Computed values

* Ca₂HfVSb₄ (calcium hafnium vanadium antimonide) (P2/m): DFT (r2SCAN) density 6.114 g/cm³, mean distance to the nearest neighbour 2.915 Å, lattice constant a 7.082 Å, lattice constant b 4.191 Å, lattice constant c 7.687 Å, β of the conventional cell 108.5 °
* PbSnSe₂ (lead tin selenide) (R3m): hybrid DFT (HSE06) density 6.766 g/cm³, mean distance to the nearest neighbour 2.877 Å, lattice constant a 4.204 Å, lattice constant c 23.27 Å, mean distance from the Se site to its first shell of neighbours 3.002 Å